DFT results

[r2SCAN] GaInLu (space group P-6m2): DOS near EF (about ±0.2 eV) = 0.363 states/eV per atom, Fermi-surface average of vF = 7.116 10⁵ m/s
[PBEsol] BaCrF6 (space group R-3m), at 12 GPa: DOS near EF (about ±0.2 eV) = 0.862 states/eV per atom, spin polarisation in the vicinity of the Fermi level = 100 %, largest atomic spin magnetic moment = 1.668 μ_B
[r2SCAN] L12 SnNi3: DOS near EF (about ±0.2 eV) = 0.668 states/eV per atom, Fermi-surface average of vF = 1.505 10⁵ m/s, (ρλ)_avg over directions = 27.85 10⁻¹⁶ Ω m²
[r2SCAN-L] Heusler GaCo2Ti, biaxially strained by +4.5% in the (001) plane, cell otherwise fixed: DOS near EF (about ±0.2 eV) = 0.428 states/eV per atom, Fermi-surface average of vF = 3.264 10⁵ m/s, spin polarisation in the vicinity of the Fermi level = 78.89 %, largest atomic spin magnetic moment = 0.753 μ_B, strain-induced change in total energy = 50.42 meV per atom, mean biaxial stress (tension positive) = 14.82 GPa
[r2SCAN] Cu4YCa (space group F-43m): DOS near EF (about ±0.2 eV) = 0.542 states/eV per atom
[PBEsol+SOC] Fe3Ir3CrV (space group P-6m2) (remark: doubtful): DOS near EF (about ±0.2 eV) = 0.953 states/eV per atom, largest atomic spin magnetic moment = 2.075 μ_B, maximum absolute m_orb over all atomic sites = 0.111 μ_B
[LDA] Co2Ru2YLaB4 (space group C222): DOS near EF (about ±0.2 eV) = 0.279 states/eV per atom
[HISS] Au3SbSe4 (space group I-42m): DOS near EF (about ±0.2 eV) = 0.025 states/eV per atom